At the vdW-DF2 level, SnMg2SiN4 (space group #121) (-0.5% uniaxial strain parallel to [001]) shows a strong-absorption edge at α = 10 × 10⁴ cm⁻¹ of 3.492 eV, a R(589 nm) of 18.58 %, a refractive index at 589 nm of 2.514, an imaginary part of the refractive index at 589 nm of 0.046, a refractive index at 193 nm of 2.344 and an imaginary part of the refractive index at 193 nm of 0.975. At the GGA-PBEsol level, Cu2MgGeSe4 (space group #82) shows a strong-absorption edge at α = 10 × 10⁴ cm⁻¹ of 1.048 eV, a R(589 nm) of 26.04 %, a refractive index at 589 nm of 2.706, an imaginary part of the refractive index at 589 nm of 0.950, a refractive index at 193 nm of 2.061 and an imaginary part of the refractive index at 193 nm of 2.169. According to GGA-PBEsol, CsK2TlCl4 (space group P2/m) (+1.5% biaxial strain in the (010) plane, other dimensions held) has a strong-absorption edge at α = 10 × 10⁴ cm⁻¹ of 4.463 eV, a R(589 nm) of 8.624 %, a refractive index at 589 nm of 1.831, an imaginary part of the refractive index at 589 nm of 0.000, a refractive index at 193 nm of 1.577 and an imaginary part of the refractive index at 193 nm of 0.686. At the TASK level, AlSe (space group #58) shows a strong-absorption edge at α = 10 × 10⁴ cm⁻¹ of 3.475 eV, a R(589 nm) of 17.22 %, a refractive index at 589 nm of 2.419, an imaginary part of the refractive index at 589 nm of 0.000, a refractive index at 193 nm of 2.662 and an imaginary part of the refractive index at 193 nm of 1.514. At the r2SCAN meta-GGA level, LuCa2SbO6 (space group #12) shows a strong-absorption edge at α = 10 × 10⁴ cm⁻¹ of 5.167 eV, a R(589 nm) of 10.59 %, a refractive index at 589 nm of 1.965, an imaginary part of the refractive index at 589 nm of 0.000, a refractive index at 193 nm of 2.398 and an imaginary part of the refractive index at 193 nm of 0.313. At the LAK level, MgHgGe2P4 (space group I-4) (+1.2% uniaxial strain along [001]) shows a strong-absorption edge at α = 10 × 10⁴ cm⁻¹ of 2.430 eV, a R(589 nm) of 33.54 %, a refractive index at 589 nm of 3.747, an imaginary part of the refractive index at 589 nm of 0.137, a refractive index at 193 nm of 1.732 and an imaginary part of the refractive index at 193 nm of 2.355. At the RS-DDH level, M'-TaLuO4 (space group #13) (remark: doubtful: the result may have an error that comes from the set-up or the analysis) shows a strong-absorption edge at α = 10 × 10⁴ cm⁻¹ of 6.604 eV, a R(589 nm) of 11.88 %, a refractive index at 589 nm of 2.052, a refractive index at 193 nm of 2.734 and an imaginary part of the refractive index at 193 nm of 0.020. At the r2SCAN meta-GGA level, cubic perovskite NbKO3 (+1% uniaxial strain parallel to [001]) shows a strong-absorption edge at α = 10 × 10⁴ cm⁻¹ of 2.802 eV, a R(589 nm) of 20.30 %, a refractive index at 589 nm of 2.640, an imaginary part of the refractive index at 589 nm of 0.000 and a refractive index at 193 nm of 1.572. Experimentally, unstrained NbKO3 (Amm2) has a refractive index of 2.33 (at 633 nm). At the GGA-PBEsol level, Nb3TaRb4N8 (space group #81) shows a strong-absorption edge at α = 10 × 10⁴ cm⁻¹ of 2.453 eV, a R(589 nm) of 28.07 %, a refractive index at 589 nm of 3.254, an imaginary part of the refractive index at 589 nm of 0.029, a refractive index at 193 nm of 2.059 and an imaginary part of the refractive index at 193 nm of 1.434. According to DD-r²SCANH, CS2 (space group Cmce) (at 2 GPa) has a strong-absorption edge at α = 10 × 10⁴ cm⁻¹ of 4.702 eV, a R(589 nm) of 14.74 %, a refractive index at 589 nm of 2.246, an imaginary part of the refractive index at 589 nm of 0.000, a refractive index at 193 nm of 1.216 and an imaginary part of the refractive index at 193 nm of 2.252. According to r²SCAN+D3(BJ), RbAs4N3O6 (space group #191) has a strong-absorption edge at α = 10 × 10⁴ cm⁻¹ of 4.222 eV, a R(589 nm) of 11.21 %, a refractive index at 589 nm of 2.007, an imaginary part of the refractive index at 589 nm of 0.000, a refractive index at 193 nm of 2.145 and an imaginary part of the refractive index at 193 nm of 0.774. At the r²SCAN+D3(BJ) level, Al4S2Se3Te (space group #6) shows a strong-absorption edge at α = 10 × 10⁴ cm⁻¹ of 3.057 eV, a R(589 nm) of 24.25 %, a refractive index at 589 nm of 2.929, an imaginary part of the refractive index at 589 nm of 0.168, a refractive index at 193 nm of 2.400 and an imaginary part of the refractive index at 193 nm of 2.315. According to r2SCAN meta-GGA, CdZnCaSO6 (space group #146) (remark: doubtful: the cells may differ in a second way, such as a distortion that only some of them made, so their differences needn't come from the stated change) has a strong-absorption edge at α = 10 × 10⁴ cm⁻¹ of 4.576 eV. According to HSE06 hybrid DFT, Zn2BeMnS4 (space group #121) (in the MgBeZn2S4 lattice) has a strong-absorption edge at α = 10 × 10⁴ cm⁻¹ of 4.896 eV, a R(589 nm) of 15.61 %, a refractive index at 589 nm of 2.306, an imaginary part of the refractive index at 589 nm of 0.000, a refractive index at 193 nm of 2.969 and an imaginary part of the refractive index at 193 nm of 1.186. At the HSE06 hybrid DFT level, GaIn4P3As2 (space group #44) shows a strong-absorption edge at α = 10 × 10⁴ cm⁻¹ of 2.391 eV, a R(589 nm) of 31.92 %, a refractive index at 589 nm of 3.573, an imaginary part of the refractive index at 589 nm of 0.284, a refractive index at 193 nm of 1.701 and an imaginary part of the refractive index at 193 nm of 2.642. According to r2SCAN meta-GGA, PtAgKF6 (space group #149) has a strong-absorption edge at α = 10 × 10⁴ cm⁻¹ of 2.427 eV, a R(589 nm) of 8.031 %, a refractive index at 589 nm of 1.791, an imaginary part of the refractive index at 589 nm of 0.001, a refractive index at 193 nm of 1.458 and an imaginary part of the refractive index at 193 nm of 0.701.